Relaxed structures from a DFT study of these cases:
- Si2Cl6 adsorbed on a full inhibitor layer of aniline (bound by aniline → C6H6N* + ½ H2; 5.4 per nm²) on bare Cu(111)
- the reaction [C6H6N]* + Si2Cl6 → Cl* + [C6H6N]Si(SiCl3)Cl2 at a full inhibitor layer of aniline (bound by aniline → C6H6N* + ½ H2; 5.4 per nm²) on bare Cu(111)
- the reaction Si2Cl6 → Si(SiCl3)Cl2* + Cl* at a full inhibitor layer of aniline (bound by aniline → C6H6N* + ½ H2; 5.4 per nm²) on bare Cu(111)
- the reaction Si2Cl6 → Si2Cl5* + Cl* at a full inhibitor layer of aniline (bound by aniline → C6H6N* + ½ H2; 5.4 per nm²) on bare Cu(111)
- Si2Cl6 adsorbed on a full inhibitor layer of aniline (bound by aniline → C6H6N* + ½ H2; 5.4 per nm²), less one molecule per cell, on bare Cu(111)
- the reaction Si2Cl6 → Si(SiCl3)Cl2* + Cl* at a full inhibitor layer of aniline (bound by aniline → C6H6N* + ½ H2; 5.4 per nm²), less one molecule per cell, on bare Cu(111)
- the reaction Si2Cl6 → Si2Cl5* + Cl* at a full inhibitor layer of aniline (bound by aniline → C6H6N* + ½ H2; 5.4 per nm²), less one molecule per cell, on bare Cu(111)
- the reaction [C6H6N]* + Si2Cl6 → Cl* + [C6H6N]Si(SiCl3)Cl2 at a full inhibitor layer of aniline (bound by aniline → C6H6N* + ½ H2; 5.4 per nm²), less one molecule per cell, on bare Cu(111)

They can include metastable forms and reference structures, such as a clean host or a free molecule. Learned potentials proposed many of the starting structures, and made any amorphous part.

A slab (C48Cl6Cu108H48N8Si2), relaxed in r2SCAN+rVV10 with the first 54 atoms held:
220
Lattice="13.0813 0 0 -6.5407 11.3288 0 0 0 30" pbc="T T F"
Cu 2.907 0 6
Cu 7.267 0 6
Cu 11.628 0 6
Cu 0.727 1.259 6
Cu 5.087 1.259 6
Cu 9.448 1.259 6
Cu -1.454 2.518 6
Cu 2.907 2.518 6
Cu 7.267 2.518 6
Cu 0.727 3.776 6
Cu 5.087 3.776 6
Cu 9.448 3.776 6
Cu -1.454 5.035 6
Cu 2.907 5.035 6
Cu 7.267 5.035 6
Cu -3.634 6.294 6
Cu 0.727 6.294 6
Cu 5.087 6.294 6
Cu -1.454 7.553 6
Cu 2.907 7.553 6
Cu 7.267 7.553 6
Cu -3.634 8.811 6
Cu 0.727 8.811 6
Cu 5.087 8.811 6
Cu -5.814 10.07 6
Cu -1.453 10.07 6
Cu 2.907 10.07 6
Cu 1.454 0 8.056
Cu 5.814 0 8.056
Cu 10.174 0 8.056
Cu -0.727 1.259 8.056
Cu 3.634 1.259 8.056
Cu 7.994 1.259 8.056
Cu 1.454 2.518 8.056
Cu 5.814 2.518 8.056
Cu 10.174 2.518 8.056
Cu -0.727 3.776 8.056
Cu 3.634 3.776 8.056
Cu 7.994 3.776 8.056
Cu -2.907 5.035 8.056
Cu 1.454 5.035 8.056
Cu 5.814 5.035 8.056
Cu -0.727 6.294 8.056
Cu 3.634 6.294 8.056
Cu 7.994 6.294 8.056
Cu -2.907 7.553 8.056
Cu 1.454 7.553 8.056
Cu 5.814 7.553 8.056
Cu -5.087 8.811 8.056
Cu -0.727 8.811 8.056
Cu 3.634 8.811 8.056
Cu -2.907 10.07 8.056
Cu 1.454 10.07 8.056
Cu 5.814 10.07 8.056
Cu 8.68 0.002 10.065
Cu 6.525 1.209 10.092
Cu 2.172 1.281 10.145
Cu 10.897 1.257 10.1
Cu 4.346 2.501 10.089
Cu 8.714 2.521 10.084
Cu 6.489 3.748 10.095
Cu 10.894 3.746 10.09
Cu 2.183 3.78 10.113
Cu 0.015 5.044 10.08
Cu 4.327 5.006 10.137
Cu 8.744 4.996 10.131
Cu -2.226 6.278 10.098
Cu 2.192 6.317 10.124
Cu 6.561 6.274 10.09
Cu 0.023 7.544 10.132
Cu 4.37 7.541 10.08
Cu -2.193 8.792 10.075
Cu 2.174 8.799 10.077
Cu -0.041 10.043 10.132
Cu 4.386 10.04 10.067
Cu -4.354 10.055 10.118
Cu -6.518 11.319 10.101
Cu -2.23 11.305 10.131
Cu -0.021 2.474 10.161
Cu 8.72 7.544 10.156
Cu 6.54 8.747 10.17
Cu -1.435 5.037 12.026
Cu -1.442 7.5 12.045
Cu 2.915 10.158 11.978
Cu 11.63 0.008 12.067
Cu 5.082 1.216 12.072
Cu 9.413 1.223 12.083
Cu 7.252 2.443 12.064
Cu 0.716 3.761 12.077
Cu 7.254 4.928 12.052
Cu 5.123 6.251 12.058
Cu 3.028 7.663 12.132
Cu 7.262 10.016 12.085
Cu 2.824 0.078 12.207
Cu -1.453 2.532 12.236
Cu 2.955 2.609 12.176
Cu 5.111 3.741 12.244
Cu 9.427 3.662 12.229
Cu 2.848 5.167 12.186
Cu 9.436 6.215 12.247
Cu 0.702 6.299 12.24
Cu -3.615 8.789 12.176
Cu 0.796 8.798 12.173
Cu 5.154 8.82 12.234
Cu -1.548 10.032 12.163
Cu 0.672 11.304 12.235
Cu 0.691 1.24 12.289
Cu 7.278 7.436 12.301
N 3.948 3.323 13.827
N 10.759 3.312 13.848
N 1.889 6.006 13.824
N 3.89 8.611 13.771
N -2.628 9.369 13.836
N 0.552 10.054 13.768
N 1.822 0.751 13.892
H 7.283 4.252 13.901
N 8.375 6.754 13.899
H -2.349 4.316 14.04
H -1.51 6.874 14.007
H 3.403 9.488 13.971
H -0.336 9.591 13.965
H 3.494 4.198 14.09
H 2.326 6.898 14.054
H 7.153 9.653 14.101
H 5.148 0.898 14.212
H 2.277 1.613 14.189
H 0.723 3.599 14.239
H -3.063 10.23 14.165
H 5.11 6.253 14.336
H -4.297 7.612 14.264
H 11.596 0.784 14.372
H 8.352 0.975 14.526
C 7.591 4.636 14.882
C 4.317 2.719 15.04
C 8.142 5.916 15
C -1.687 7.379 14.964
C 4.287 8.13 15.028
C -2.258 8.656 14.992
C 1.078 10.348 15.043
C 1.52 0.042 15.064
C 4.92 1.461 15.123
C 10.9 2.695 15.1
C 0.97 4.159 15.147
C 1.554 5.424 15.053
C -5.624 10.11 15.05
C 4.891 6.883 15.203
C 8.214 0.249 15.326
C 11.373 1.386 15.255
H 6.98 2.822 15.83
H 0.415 8.487 15.882
C 7.401 3.808 15.975
H 3.595 9.893 16.041
H -0.913 5.722 16.07
C -1.349 6.71 16.131
C 0.866 9.447 16.095
C 4.052 3.396 16.241
H 3.578 4.367 16.204
H 10.258 4.445 16.16
C 1.836 6.11 16.245
H 2.284 7.095 16.199
H 6.782 8.422 16.164
C 4.042 8.915 16.164
C 7.232 9.403 16.219
C 1.864 0.577 16.317
C 10.642 3.438 16.26
C 8.478 6.339 16.297
C -2.479 9.229 16.253
H -2.934 10.208 16.309
C 5.254 0.916 16.354
H 2.345 1.545 16.364
H 0.253 2.616 16.425
C 0.697 3.598 16.381
H -4.171 7.321 16.436
H -0.817 11.273 16.396
C 11.615 0.866 16.517
C 5.209 6.432 16.474
C 8.519 0.591 16.635
H 5.674 5.465 16.588
H 5.464 11.191 16.608
H 8.922 1.573 16.837
C 7.733 4.248 17.251
C 8.268 5.521 17.398
C -1.56 7.301 17.372
C 4.354 8.455 17.432
C -2.129 8.567 17.419
C 1.186 9.79 17.398
C 4.998 1.602 17.536
C 4.392 2.85 17.467
C 10.891 2.918 17.519
C 1.557 5.544 17.479
C -5.512 9.95 17.454
C -4.933 11.212 17.491
C 0.987 4.281 17.558
C 4.936 7.204 17.598
C 11.39 1.628 17.661
C 1.735 11.037 17.679
H 7.578 3.599 18.105
H 1.001 9.074 18.192
H -1.289 6.771 18.279
H 4.147 9.09 18.287
H 1.884 0.337 18.437
H 4.177 3.413 18.369
H 10.703 3.54 18.387
H 8.547 5.888 18.38
H 1.792 6.104 18.378
H -2.308 9.057 18.371
H 7.376 9.392 18.364
H 5.272 1.162 18.488
H 0.763 3.824 18.516
H 11.606 1.216 18.64
H 5.195 6.837 18.584
H 1.97 11.325 18.698
Cl -4.028 7.638 20.503
Cl 6.02 4.839 20.573
Cl 8.992 3.366 20.708
Si 7.678 4.548 21.714
Si 8.677 6.594 22.207
Cl -2.656 6.245 23.187
Cl 7.421 7.669 23.393
Cl 7.158 3.647 23.463

A slab (C48Cl6Cu108H48N8Si2), relaxed in r2SCAN+rVV10 with the first 54 atoms held:
220
Lattice="13.0813 0 0 -6.5407 11.3288 0 0 0 30" pbc="T T F"
Cu 2.907 0 6
Cu 7.267 0 6
Cu 11.628 0 6
Cu 0.727 1.259 6
Cu 5.087 1.259 6
Cu 9.448 1.259 6
Cu -1.454 2.518 6
Cu 2.907 2.518 6
Cu 7.267 2.518 6
Cu 0.727 3.776 6
Cu 5.087 3.776 6
Cu 9.448 3.776 6
Cu -1.454 5.035 6
Cu 2.907 5.035 6
Cu 7.267 5.035 6
Cu -3.634 6.294 6
Cu 0.727 6.294 6
Cu 5.087 6.294 6
Cu -1.454 7.553 6
Cu 2.907 7.553 6
Cu 7.267 7.553 6
Cu -3.634 8.811 6
Cu 0.727 8.811 6
Cu 5.087 8.811 6
Cu -5.814 10.07 6
Cu -1.453 10.07 6
Cu 2.907 10.07 6
Cu 1.454 0 8.056
Cu 5.814 0 8.056
Cu 10.174 0 8.056
Cu -0.727 1.259 8.056
Cu 3.634 1.259 8.056
Cu 7.994 1.259 8.056
Cu 1.454 2.518 8.056
Cu 5.814 2.518 8.056
Cu 10.174 2.518 8.056
Cu -0.727 3.776 8.056
Cu 3.634 3.776 8.056
Cu 7.994 3.776 8.056
Cu -2.907 5.035 8.056
Cu 1.454 5.035 8.056
Cu 5.814 5.035 8.056
Cu -0.727 6.294 8.056
Cu 3.634 6.294 8.056
Cu 7.994 6.294 8.056
Cu -2.907 7.553 8.056
Cu 1.454 7.553 8.056
Cu 5.814 7.553 8.056
Cu -5.087 8.811 8.056
Cu -0.727 8.811 8.056
Cu 3.634 8.811 8.056
Cu -2.907 10.07 8.056
Cu 1.454 10.07 8.056
Cu 5.814 10.07 8.056
Cu 8.681 0.001 10.06
Cu 6.529 1.208 10.084
Cu 2.171 1.281 10.136
Cu 10.897 1.252 10.095
Cu 4.346 2.5 10.081
Cu 8.715 2.52 10.083
Cu 6.488 3.747 10.09
Cu 10.893 3.743 10.087
Cu 2.181 3.778 10.106
Cu 0.014 5.043 10.074
Cu 4.324 5.004 10.13
Cu 8.744 4.993 10.129
Cu -2.228 6.275 10.092
Cu 2.19 6.316 10.118
Cu 6.56 6.269 10.085
Cu 0.023 7.543 10.128
Cu 4.367 7.539 10.075
Cu 8.718 7.539 10.15
Cu -2.194 8.787 10.066
Cu 2.17 8.798 10.078
Cu -0.04 10.041 10.126
Cu 4.386 10.036 10.063
Cu -4.353 10.052 10.11
Cu -6.52 11.317 10.093
Cu -2.231 11.303 10.118
Cu -0.025 2.471 10.151
Cu 6.537 8.741 10.161
Cu -1.435 5.039 12.02
Cu 5.12 6.248 12.044
Cu -1.445 7.497 12.035
Cu 2.917 10.157 11.977
Cu 11.631 0.006 12.061
Cu 5.083 1.214 12.05
Cu 9.414 1.222 12.077
Cu 7.254 2.444 12.06
Cu 0.712 3.759 12.059
Cu 7.255 4.923 12.05
Cu 3.024 7.662 12.128
Cu -1.557 10.028 12.14
Cu 7.259 10.011 12.063
Cu 2.821 0.078 12.195
Cu -1.455 2.529 12.232
Cu 2.957 2.611 12.166
Cu 5.112 3.74 12.235
Cu 9.43 3.662 12.238
Cu 2.84 5.165 12.181
Cu 9.432 6.212 12.244
Cu 0.699 6.301 12.234
Cu -3.619 8.784 12.165
Cu 0.785 8.8 12.18
Cu 5.15 8.816 12.231
Cu 0.675 11.306 12.226
Cu 0.69 1.24 12.274
Cu 7.275 7.431 12.294
N 3.957 3.327 13.82
N 10.762 3.316 13.848
N 1.877 6.001 13.822
N 3.887 8.602 13.771
N -2.626 9.365 13.823
N 0.541 10.066 13.761
N 1.821 0.756 13.876
H 7.267 4.25 13.935
N 8.37 6.754 13.896
H -2.321 4.32 14.038
H -1.525 6.861 14.015
H 2.319 6.891 14.049
H 3.401 9.479 13.969
H -0.368 9.648 13.964
H 3.5 4.2 14.082
H 7.145 9.659 14.081
H -3.061 10.227 14.149
H 5.185 0.914 14.215
H 2.277 1.616 14.174
H 0.701 3.598 14.251
H 5.104 6.244 14.349
H -4.302 7.614 14.255
H 11.602 0.792 14.375
H 8.339 0.982 14.528
C 7.586 4.643 14.906
C 1.514 0.046 15.047
C 4.322 2.723 15.035
C 8.138 5.925 15.007
C -1.693 7.377 14.966
C 4.287 8.126 15.031
C -2.258 8.658 14.983
C -5.632 10.115 15.029
C 1.078 10.35 15.035
C 4.938 1.472 15.122
C 10.896 2.698 15.102
C 1.541 5.424 15.053
C 0.953 4.161 15.154
C 4.888 6.879 15.211
C 8.212 0.25 15.324
C 11.372 1.39 15.257
H 6.986 2.841 15.882
H 0.42 8.483 15.863
C 7.408 3.829 16.012
H 3.602 9.898 16.031
H -0.924 5.729 16.089
C -1.353 6.72 16.139
H 6.772 8.427 16.141
C 0.87 9.442 16.082
C 4.036 3.395 16.233
H 3.555 4.362 16.192
H 10.242 4.444 16.161
C 1.83 6.114 16.243
H 2.283 7.095 16.191
C 4.045 8.919 16.162
C -2.467 9.247 16.238
C 7.222 9.407 16.197
C 1.858 0.579 16.3
H 2.339 1.546 16.348
C 10.628 3.438 16.263
C 8.482 6.363 16.297
H -2.914 10.23 16.286
C 5.261 0.928 16.358
H 0.241 2.624 16.444
C 0.685 3.606 16.393
H -4.169 7.348 16.423
H -0.797 11.293 16.404
C 11.609 0.87 16.52
C 5.204 6.434 16.486
C 8.518 0.586 16.634
H 5.664 5.466 16.608
H 5.463 11.197 16.611
H 8.92 1.567 16.841
C 7.755 4.28 17.281
C 8.288 5.556 17.409
C -1.551 7.328 17.375
C 4.357 8.467 17.432
C -2.108 8.6 17.41
C 1.192 9.779 17.386
C -5.522 9.951 17.433
C 4.977 1.606 17.537
C 4.358 2.847 17.462
C 10.867 2.915 17.523
C 1.555 5.554 17.48
C -4.94 11.212 17.473
C 0.982 4.291 17.566
C 4.934 7.215 17.605
C 11.373 1.627 17.664
C 1.738 11.026 17.674
H 7.616 3.638 18.142
H 1.007 9.059 18.176
H -1.271 6.81 18.285
H 4.154 9.108 18.283
H 7.363 9.393 18.34
H 1.875 0.336 18.42
H 4.111 3.402 18.36
H 10.66 3.529 18.393
H 8.581 5.935 18.382
H 1.798 6.116 18.375
H -2.268 9.111 18.352
H 5.24 1.166 18.492
H 0.762 3.839 18.526
H 11.581 1.212 18.643
H 5.187 6.851 18.593
H 1.974 11.308 18.693
Cl 5.796 4.649 20.378
Cl -4.022 7.963 20.35
Cl 9.01 4.204 21.065
Cl 5.887 8.393 21.218
Si 7.295 5.126 21.663
Si 7.625 7.448 21.694
Cl 6.799 4.491 23.53
Cl 8.22 8.018 23.553

A slab (C48Cl6Cu108H48N8Si2), relaxed in r2SCAN+rVV10 with the first 54 atoms held:
220
Lattice="13.0813 0 0 -6.5407 11.3288 0 0 0 30" pbc="T T F"
Cu 2.907 0 6
Cu 7.267 0 6
Cu 11.628 0 6
Cu 0.727 1.259 6
Cu 5.087 1.259 6
Cu 9.448 1.259 6
Cu -1.454 2.518 6
Cu 2.907 2.518 6
Cu 7.267 2.518 6
Cu 0.727 3.776 6
Cu 5.087 3.776 6
Cu 9.448 3.776 6
Cu -1.454 5.035 6
Cu 2.907 5.035 6
Cu 7.267 5.035 6
Cu -3.634 6.294 6
Cu 0.727 6.294 6
Cu 5.087 6.294 6
Cu -1.454 7.553 6
Cu 2.907 7.553 6
Cu 7.267 7.553 6
Cu -3.634 8.811 6
Cu 0.727 8.811 6
Cu 5.087 8.811 6
Cu -5.814 10.07 6
Cu -1.453 10.07 6
Cu 2.907 10.07 6
Cu 1.454 0 8.056
Cu 5.814 0 8.056
Cu 10.174 0 8.056
Cu -0.727 1.259 8.056
Cu 3.634 1.259 8.056
Cu 7.994 1.259 8.056
Cu 1.454 2.518 8.056
Cu 5.814 2.518 8.056
Cu 10.174 2.518 8.056
Cu -0.727 3.776 8.056
Cu 3.634 3.776 8.056
Cu 7.994 3.776 8.056
Cu -2.907 5.035 8.056
Cu 1.454 5.035 8.056
Cu 5.814 5.035 8.056
Cu -0.727 6.294 8.056
Cu 3.634 6.294 8.056
Cu 7.994 6.294 8.056
Cu -2.907 7.553 8.056
Cu 1.454 7.553 8.056
Cu 5.814 7.553 8.056
Cu -5.087 8.811 8.056
Cu -0.727 8.811 8.056
Cu 3.634 8.811 8.056
Cu -2.907 10.07 8.056
Cu 1.454 10.07 8.056
Cu 5.814 10.07 8.056
Cu 8.694 0.035 10.121
Cu 6.525 1.194 10.075
Cu 10.863 1.25 10.105
Cu 0.008 2.468 10.113
Cu 4.348 2.51 10.088
Cu 8.721 2.521 10.087
Cu 2.187 3.778 10.12
Cu 6.488 3.764 10.078
Cu 10.891 3.757 10.102
Cu 0.007 5.043 10.09
Cu 8.743 5.012 10.117
Cu -2.207 6.277 10.093
Cu 2.179 6.315 10.126
Cu 6.56 6.286 10.092
Cu 0.015 7.539 10.142
Cu 4.381 7.527 10.092
Cu 8.687 7.536 10.107
Cu -2.21 8.769 10.067
Cu 2.17 8.803 10.103
Cu 6.535 8.773 10.135
Cu -4.355 10.038 10.138
Cu -0.001 10.046 10.086
Cu 4.37 10.053 10.063
Cu -6.524 11.326 10.096
Cu -2.24 11.319 10.083
Cu 2.183 1.268 10.172
Cu 4.332 5.024 10.158
Cu 7.188 2.434 11.983
Cu 7.275 4.911 12.039
Cu -1.552 10.033 11.995
Cu 2.912 10.168 12.03
Cu 11.627 0.037 12.075
Cu 5.063 1.176 12.055
Cu -1.418 2.501 12.104
Cu 0.689 3.74 12.062
Cu -1.463 5.02 12.087
Cu 5.156 6.206 12.098
Cu 9.372 6.245 12.148
Cu -1.447 7.523 12.081
Cu 2.995 7.644 12.126
Cu 5.071 8.906 12.141
Cu 7.238 10.039 12.066
Cu 2.976 2.567 12.179
Cu 9.484 3.757 12.239
Cu 2.817 5.139 12.192
Cu -3.63 8.759 12.197
Cu 0.724 8.802 12.199
Cu 0.735 1.23 12.303
Cu 9.433 1.281 12.274
Cu 5.119 3.733 12.25
Cu 0.671 6.296 12.256
Cu -3.663 11.275 12.282
Cu 0.695 11.292 12.257
H 6.491 7.114 13.278
N -3.962 7.435 13.673
N 9.027 2.536 13.798
N 4.01 3.295 13.84
N 4.144 8.235 13.76
N 0.423 10.026 13.788
N 1.861 0.692 13.89
H 8.026 2.723 13.908
N 1.81 5.884 13.852
H 8.196 7.79 13.916
H 0.98 3.323 14.019
H -0.567 9.883 13.997
H 3.477 4.119 14.113
H 5.718 1.196 14.153
H 2.468 1.452 14.193
C 5.992 6.723 14.179
H 2.219 6.765 14.158
H 6.375 10.245 14.185
H 3.575 8.878 14.309
H -2.672 5.222 14.405
H 2.822 11.04 14.51
C 4.819 7.366 14.611
H 11.408 1.571 14.691
H 7.628 5.415 14.678
C -3.249 7.247 14.876
C 4.488 2.738 15.04
C 1.007 3.864 14.969
C 1.393 5.204 15.004
C 6.702 5.863 15.029
C 1.088 9.863 15.011
C -5.031 11.307 15.045
C 5.362 1.646 15.083
C 9.506 2.492 15.12
C -2.609 6.019 15.144
C 6.986 10.398 15.08
C 2.334 10.44 15.279
C 10.749 1.958 15.469
H -3.683 9.198 15.648
H -0.505 8.683 15.83
H 7.689 3.349 15.874
C 4.399 7.14 15.932
C -3.22 8.241 15.851
C 0.448 9.156 16.04
H 0.515 2.11 16.051
C 8.666 2.959 16.141
C 0.749 3.159 16.129
C 2.215 0.201 16.242
H 3.041 0.901 16.244
H 6.52 0.32 16.301
C 5.819 1.142 16.294
C 4.082 3.295 16.263
H 3.418 4.149 16.259
C 6.27 5.655 16.324
C -1.98 5.783 16.35
C 1.42 5.83 16.259
H 1.649 6.884 16.31
H 3.534 7.673 16.306
H 5.822 9.042 16.256
C 6.648 9.739 16.257
H -1.519 4.82 16.537
C 2.902 10.329 16.544
H 3.863 10.789 16.731
C 11.101 1.855 16.81
C 5.126 6.317 16.773
H 6.825 5.022 17.003
H 12.031 1.368 17.08
C -2.57 8.029 17.079
C -1.943 6.783 17.345
C 1 9.084 17.308
C 0.83 3.774 17.373
C 1.153 5.125 17.424
C -5.737 9.977 17.436
C -4.683 10.887 17.416
C 5.407 1.705 17.497
C 4.533 2.785 17.47
C 9.043 2.891 17.469
C 2.236 9.67 17.571
C 10.264 2.322 17.816
H 4.806 6.187 17.801
H -2.435 8.868 17.757
H 0.464 8.563 18.094
H 8.375 3.272 18.233
H -1.318 6.65 18.224
Cu -3.805 6.8 18.161
H 0.642 3.209 18.278
H 7.073 9.453 18.345
H -4.119 11.095 18.319
H 5.781 1.313 18.435
H 4.202 3.248 18.394
H 1.197 5.642 18.378
H 2.673 9.619 18.561
H 10.553 2.234 18.856
Cl 7.688 6.353 19.456
H -2.395 11.27 19.995
H 0.082 11.268 20.192
C -1.874 10.365 20.286
Cl -1.104 4.377 20.429
C -0.487 10.369 20.393
H -3.688 9.225 20.505
C -2.604 9.219 20.569
C 0.162 9.201 20.775
H 1.242 9.186 20.867
Cl 8.342 2.882 20.96
H -3.684 6.971 21
C -1.952 8.045 20.966
C -0.554 8.044 21.047
N -2.707 6.912 21.285
H -0.025 7.146 21.343
Si -2.212 5.388 21.846
Si 9.019 4.081 22.464
Cl 7.509 5.276 23.121
Cl -1.017 5.567 23.497
Cl 9.612 2.862 23.987

A slab (C42ClCu108H42N7), relaxed in r2SCAN+rVV10 with the first 54 atoms held:
200
Lattice="13.0813 0 0 -6.5407 11.3288 0 0 0 30" pbc="T T F"
Cu 2.907 0 6
Cu 7.267 0 6
Cu 11.628 0 6
Cu 0.727 1.259 6
Cu 5.087 1.259 6
Cu 9.448 1.259 6
Cu -1.454 2.518 6
Cu 2.907 2.518 6
Cu 7.267 2.518 6
Cu 0.727 3.776 6
Cu 5.087 3.776 6
Cu 9.448 3.776 6
Cu -1.454 5.035 6
Cu 2.907 5.035 6
Cu 7.267 5.035 6
Cu -3.634 6.294 6
Cu 0.727 6.294 6
Cu 5.087 6.294 6
Cu -1.454 7.553 6
Cu 2.907 7.553 6
Cu 7.267 7.553 6
Cu -3.634 8.811 6
Cu 0.727 8.811 6
Cu 5.087 8.811 6
Cu -5.814 10.07 6
Cu -1.453 10.07 6
Cu 2.907 10.07 6
Cu 1.454 0 8.056
Cu 5.814 0 8.056
Cu 10.174 0 8.056
Cu -0.727 1.259 8.056
Cu 3.634 1.259 8.056
Cu 7.994 1.259 8.056
Cu 1.454 2.518 8.056
Cu 5.814 2.518 8.056
Cu 10.174 2.518 8.056
Cu -0.727 3.776 8.056
Cu 3.634 3.776 8.056
Cu 7.994 3.776 8.056
Cu -2.907 5.035 8.056
Cu 1.454 5.035 8.056
Cu 5.814 5.035 8.056
Cu -0.727 6.294 8.056
Cu 3.634 6.294 8.056
Cu 7.994 6.294 8.056
Cu -2.907 7.553 8.056
Cu 1.454 7.553 8.056
Cu 5.814 7.553 8.056
Cu -5.087 8.811 8.056
Cu -0.727 8.811 8.056
Cu 3.634 8.811 8.056
Cu -2.907 10.07 8.056
Cu 1.454 10.07 8.056
Cu 5.814 10.07 8.056
Cu 8.692 0.035 10.124
Cu 6.525 1.195 10.078
Cu 10.861 1.251 10.105
Cu 0.008 2.469 10.114
Cu 4.347 2.51 10.086
Cu 8.72 2.52 10.09
Cu 2.187 3.778 10.119
Cu 6.489 3.761 10.079
Cu 10.89 3.756 10.101
Cu 0.008 5.042 10.089
Cu 8.744 5.01 10.117
Cu -2.207 6.275 10.089
Cu 2.181 6.316 10.123
Cu 6.562 6.284 10.089
Cu 0.014 7.539 10.139
Cu 4.383 7.527 10.091
Cu 8.687 7.536 10.104
Cu -2.211 8.768 10.064
Cu 2.168 8.803 10.105
Cu 6.535 8.773 10.134
Cu -4.354 10.038 10.137
Cu -0.001 10.045 10.085
Cu 4.369 10.053 10.063
Cu -6.525 11.327 10.096
Cu -2.24 11.32 10.08
Cu 2.182 1.267 10.171
Cu 4.333 5.024 10.155
Cu 7.19 2.431 11.993
Cu 7.277 4.904 12.038
Cu -1.558 10.034 11.989
Cu 2.908 10.167 12.032
Cu 11.625 0.039 12.072
Cu 5.061 1.177 12.054
Cu -1.416 2.502 12.103
Cu 0.693 3.74 12.068
Cu -1.462 5.016 12.081
Cu 5.158 6.205 12.093
Cu 9.372 6.243 12.14
Cu -1.449 7.522 12.075
Cu 3.002 7.651 12.125
Cu 5.073 8.911 12.141
Cu 7.238 10.043 12.064
Cu 2.976 2.568 12.179
Cu 5.117 3.735 12.246
Cu 9.486 3.75 12.247
Cu 2.82 5.139 12.187
Cu 0.669 6.294 12.245
Cu -3.631 8.757 12.195
Cu 0.721 8.801 12.202
Cu 0.738 1.236 12.305
Cu 9.422 1.278 12.278
Cu -3.665 11.274 12.282
Cu 0.689 11.286 12.262
H 6.499 7.113 13.247
N -3.964 7.425 13.673
N 9.068 2.524 13.822
N 4.014 3.302 13.84
N 1.817 5.903 13.836
N 4.164 8.24 13.767
N 0.364 10.015 13.79
N 1.871 0.705 13.891
H 8.196 7.791 13.908
H 8.081 2.741 13.976
H -0.633 9.891 13.975
H 5.804 1.274 14.149
H 0.983 3.343 14.115
H 3.463 4.114 14.113
C 6.007 6.713 14.148
H 2.23 6.79 14.115
H 2.489 1.46 14.187
H 6.366 10.287 14.197
H -2.51 5.279 14.305
H 3.595 8.877 14.322
H 2.787 10.932 14.528
H 11.424 1.396 14.558
H 7.631 5.373 14.605
C 4.851 7.369 14.607
C -3.272 7.218 14.879
C 4.522 2.769 15.04
C 1.036 3.919 15.043
C 1.418 5.261 15.015
C 6.717 5.831 14.976
C 0.991 9.856 15.032
C 1.512 0.004 15.051
C 5.443 1.717 15.08
C 9.614 2.429 15.116
C -2.53 6.035 15.089
C 6.975 10.441 15.093
C 2.263 10.372 15.303
C 10.839 1.809 15.38
H -3.905 9.061 15.767
C 4.46 7.146 15.938
C -3.361 8.139 15.92
H -0.688 8.807 15.868
H 7.903 3.376 16.001
C 0.294 9.221 16.073
C 2.227 0.22 16.245
H 3.07 0.901 16.239
H 0.593 2.213 16.221
C 8.867 2.92 16.198
C 0.814 3.267 16.241
C 1.465 5.944 16.239
H 1.683 7.003 16.236
H 6.684 0.464 16.292
C 5.94 1.247 16.289
C 4.109 3.318 16.264
H 3.419 4.151 16.262
C 6.305 5.617 16.275
C -1.907 5.779 16.292
H 3.614 7.693 16.334
H 5.784 9.12 16.281
C 6.621 9.803 16.276
H -1.367 4.851 16.43
C 2.809 10.263 16.577
C 11.268 1.656 16.692
C 5.188 6.303 16.755
H 3.788 10.683 16.767
H 12.177 1.1 16.889
H 6.853 4.966 16.942
C -2.725 7.904 17.151
C 0.833 9.144 17.346
C 1.231 5.292 17.44
C -1.981 6.71 17.35
C -4.687 10.927 17.426
C 5.516 1.797 17.494
C 4.593 2.836 17.469
C 9.318 2.795 17.501
C 0.917 3.937 17.455
C -5.762 10.042 17.455
C 2.1 9.659 17.609
C 10.526 2.153 17.757
H 4.894 6.172 17.79
H -2.688 8.709 17.879
Cu 9.253 6.487 18.149
H 0.262 8.668 18.136
H -1.351 6.579 18.224
H 8.721 3.195 18.312
H -4.121 11.133 18.329
H 5.922 1.436 18.431
H 4.258 3.294 18.393
H 0.754 3.411 18.387
H 1.3 5.851 18.367
H 7.034 9.538 18.371
H 2.526 9.602 18.603
H 10.875 2.025 18.775
Cl 7.765 5.763 19.411

A molecule (C6Cl5H6NSi2), relaxed in r2SCAN+rVV10:
20
C6Cl5H6NSi2
N -0.658 -1.463 -0.196
C -0.063 -0.366 -0.831
C -0.414 0.939 -0.476
C 0.216 2.019 -1.08
C 1.181 1.819 -2.059
C 1.513 0.52 -2.429
C 0.903 -0.566 -1.819
H -0.439 -2.358 -0.609
H -1.196 1.116 0.253
H -0.064 3.023 -0.788
H 1.664 2.663 -2.533
H 2.259 0.347 -3.194
H 1.18 -1.576 -2.099
Si -1.441 -1.475 1.318
Cl -0.539 -1.288 4.767
Si -0.214 -0.363 2.979
Cl 1.767 -0.487 2.515
Cl -0.735 1.598 3.182
Cl -1.604 -3.449 1.816
Cl -3.317 -0.652 1.283
